zinc aluminum selenide (ZnAl₂Se₄) (space group P4̄2m) was studied in r2SCAN meta-GGA, where its formation energy equals -0.98 eV per atom.

Within HSE06 hybrid DFT, ordered Rb₀.₅Cs₀.₂₅K₀.₂₅AgSe (space group C2/m) is found to have a formation energy of -0.79 eV per atom.

Within DFT-LDA, Au4Cd2Sn3BiSb2 (space group I-42m) is found to have a formation energy of -0.03 eV per atom.

Within PET-MAD-S 1.6 (machine-learned potential), KSbTe₂ (space group R3m) is found to have a formation energy of -0.63 eV per atom.

intermetallic LaFeGa₅ (space group P4/mmm) was studied in PET-OMat-S (machine-learned potential) (remark: not the ground state), where its formation energy equals -0.37 eV per atom.

ordered Rb₀.₅K₀.₅CdP (space group P3̄m1) was studied in BEEF-vdW, where its formation energy equals -0.36 eV per atom.

intermetallic LaAgIn₂ (space group R3m) was studied in PET-OMAD-S (machine-learned potential), where its formation energy equals -0.31 eV per atom.

Within HSE06 hybrid DFT, Y3Rh2In (space group P4/mmm) (remark: doubtful: it includes the strain energy of another functional's geometry) is found to have a formation energy of -0.89 eV per atom.

ordered Cd₀.₆Zn₀.₄Se₀.₂S₀.₆Te₀.₂ (space group Cm) was studied in r2SCAN meta-GGA, where its formation energy equals -0.77 eV per atom.

KAlSbH (space group R3m) was studied in r2SCAN meta-GGA, where its formation energy equals -0.45 eV per atom.

Within DFT-LDA, In₃AuO₆ (indium gold oxide) (space group P1̄) (remark: doubtful: it includes the strain energy of another functional's geometry) is found to have a formation energy of -1.51 eV per atom.

Within optB88-vdW, HfRu2Ga (space group P4/mmm) is found to have a formation energy of -0.61 eV per atom.

intermetallic CaCdCu (space group P4/nmm) was studied in r2SCAN+rVV10 (remark: doubtful: it includes the strain energy of another functional's geometry), where its formation energy equals -0.12 eV per atom.

Within MACE-MPA-0 (machine-learned potential), Ti₂TaSi₃ (titanium tantalum silicide) (space group P2/m) is found to have a formation energy of -0.40 eV per atom.

Ga₄AlN₂As₃ (space group R3m) was studied in DFT (PBEsol), where its formation energy equals -0.15 eV per atom.

MoVC₂ (molybdenum vanadium carbide) (space group P6₃/mmc) was studied in rev-vdW-DF2, where its formation energy equals -0.24 eV per atom.